Simulation summary

compound & symmetry & theory & strain at the best simple match to Ge(001) that keeps its symmetry [%] \\
\hline
SrSi(BO$_3$)$_2$ & I$\bar{4}$2d & r²SCAN & 4.6 \\
L21 Co$_2$TaAl & - & r²SCAN & 4.2 \\